| formula | space group | case | theory | remark | result |
|---|---|---|---|---|---|
| 2H-AlN | - | C interstitial (Cᵢ), in its lowest form at each charge | HSE06 | the spin is unsure; not checked against measurements | (+1/0) charge transition level above the VBM at -1.5% hydrostatic volume change 2.798 eV; (+1/0) charge transition level above the VBM at +1.5% hydrostatic volume change 2.805 eV; Fermi level above EV at which the stable charge state changes between +1 and 0, with -2% biaxial strain in the (001) plane 2.909 eV; Fermi level above EV at which the stable charge state changes between +1 and 0, with +2% biaxial strain in the (001) plane 2.616 eV; CTL (+1/0) from the valence band edge at -1% strain, [100] uniaxial loading, most favourable orientation 2.832 eV; CTL (+1/0) from the valence band edge at +1% strain, [100] uniaxial loading, most favourable orientation 2.770 eV |
| diamond cubic Si | Fd-3m | N on Si's site next to Sn on Si's site, in its lowest form at each charge | HSE06 | - | (0/-1) charge transition level above the VBM at -1.5% hydrostatic volume change 0.942 eV; (0/-1) charge transition level above the VBM at +1.5% hydrostatic volume change 0.968 eV; defect level (0/-1) above Ev with +2% biaxial strain in the (001) plane, in the energetically preferred orientation 0.781 eV; CTL (0/-1) from the valence band edge at -1% strain, [110] uniaxial loading, most favourable orientation 0.851 eV; CTL (0/-1) from the valence band edge at +1% strain, [110] uniaxial loading, most favourable orientation 0.890 eV |